Q: What does DFT-HSE06 give for a manganese interstitial defect in α-aluminum(III) oxide?
A: The distance from the Mn atom to its nearest neighbour, O (charge +4) is 1.85 Å, the distance from the Mn atom to its nearest neighbour, O (charge +3) is 1.90 Å, the distance from the Mn atom to its nearest neighbour, O (charge +2) is 2.02 Å, the distance from the Mn atom to its nearest neighbour, O (charge +1) is 2.02 Å and the distance from the Mn atom to its nearest neighbour, O (charge -2) is 2.10 Å.